Simulation summary

Calculations on WF6 adsorbed on α-quartz SiO2(10-10) with 7.6 vicinal silanols per nm² (coverage 0.76 per nm², intact) with RPBE-D3//r2SCAN+rVV10 (remark: the same calculation in r2SCAN+rVV10 missed its lab check) yield an adsorption energy (negative if bound) of -0.29 eV.
Calculations on NO adsorbed on Ru(0001) precovered with 1.9 chd per nm² (1.59 nm² cell, chd: 1,3-cyclohexadiene) with optB88-vdW//rev-vdW-DF2 (remark: the same calculation in rev-vdW-DF2 missed its lab check on clean surfaces) yield an adsorption energy E_ads (negative = bound) of -2.99 eV.
With optB88-vdW//rev-vdW-DF2, we obtain for MoOCl4 adsorbed on Si-terminated tetragonal MoSi2(112) precovered with 6.5 CH3 per nm² (1.24 nm² cell) (remark: the same calculation in rev-vdW-DF2 missed its lab check on clean surfaces; the surface itself rearranges; the layer rearranges into a higher form than its reference, and a lower one may exist; an adsorbed state may be short-lived; the layer has a lower arrangement that the search missed; may include a further rebuilding of the surface) an adsorption energy E_ads (negative = bound) of -1.71 eV.
With rev-vdW-DF2, we obtain for N2H4 adsorbed on Ir(111) precovered with 2.5 Me-amd per nm² (1.61 nm² cell, Me-amd: N,N'-dimethylacetamidinate) (remark: this method missed its lab check on clean surfaces) an adsorption energy E_ads (negative = bound) of -1.28 eV.